the reaction AlH(CH3)2* → AlH(CH3)* + CH3* on Al/Ir-terminated IrAl(110) precovered with 9.8 F per nm², 1.02 nm² cell by rev-vdW-DF2 (remark: the layer has a lower arrangement that the search missed; the saddle has no imaginary mode on a rigid slab; the surface itself rearranges; the layer rearranges into a higher form than its reference, and a lower one may exist; the search may have missed a lower arrangement of the layer; may include a further rebuilding of the surface) => transition-state Al–C bond length for the bond being broken 2.78 angstrom, net QTAIM charge on the adsorbate in the transition state 1.21 e, ZPE correction to the forward barrier -0.01 eV
amorphous InGaZnO_x (In/Ga/Zn molar ratio 5/1/6), In atom (bonded to 6 O; 3.90 Å from the defect) at an O vacancy holding one H (charge +1; as H on metal; the missing O was bonded to 1 In and 2 Zn; nearest metals Zn at 1.9 Å, Zn at 2.0 Å, In at 2.3 Å, Zn at 2.8 Å and Zn at 3.1 Å) by r2SCAN (remark: such values missed their lab check, which had only other elements; a learned potential made the glass; includes a lasting rearrangement of the glass) => quadrupole coupling constant C_Q of ¹¹⁵In 103 MHz, asymmetry parameter η of the electric field gradient tensor 0.19
a free-standing (112) film of 8 cation layers cut from tetragonal (P42/nmc) ZrO2, indexed on a 3.6 × 3.6 × 5.2 Å cell, with 2 × (O replaced by 2 F) on each face per 37 Å² cell by one-shot HSE06 on r2SCAN+rVV10 orbitals and geometries (remark: not checked against measurements; the bare film is only metastable; it may have no barrier to the lower form; only metastable) => reaction energy relative to the bare film per O replaced by 2 F, consuming HF and releasing H2O (negative if favorable) -2.525 eV, ionisation potential shift relative to the clean slab (measured from the bulk valence band maximum, averaged over the two faces) 2.35 eV
the gas-phase dissociative electron attachment e⁻ + V(OH)(OEt)3 → V(OEt)3⁻ + OH by ωB97M-V//ωB97X-D3(BJ) (remark: not checked against measurements) => 0 K thermochemical limit for the reaction 2.99 eV
solid InF3 [R-3c], etch reaction InF3(s) + CH3SH(g) → InF2(SCH3)(g) + HF(g) by ωB97M-V//r2SCAN+rVV10 (remark: only r2SCAN+rVV10 has a lab check's verdict) => overall reaction energy per removed atom 3.01 eV
one Li atom adsorbed on 6% biaxially tensile-strained free-standing pristine monolayer 1H-MoS2 by RPBE on r2SCAN+rVV10 geometries (remark: the same calculation in r2SCAN+rVV10 missed its lab check) => −ΔE_ads at the most stable site, relative to the free atom 2.24 eV, penetration transition-state energy vs. free atom 0.86 eV
fully passivated Si(100)-2×1 with one OH on each dimer atom along one side of the row and one H on each along the other, band of the bend of OH bonded to Si (2 modes per cell) at the reacting site before the step O-H* + MoO2Cl2 → O-MoO2Cl* + HCl, cell covering 1.2 square nanometres by rev-vdW-DF2 (remark: not checked against measurements) => infrared band strength per cell for out-of-plane polarisation 37 km/mol
AlAs (aluminum arsenide), germanium dopant on an aluminum site, overall spin moment 0 μB when the defect charge is +1, 1 μB when it is 0 by r2SCAN (remark: from an extrapolated curve; such barriers missed their lab check, and real ones can be far lower) => classical e⁻ capture barrier (CCD curve crossing, q_initial = +1) 0.00 eV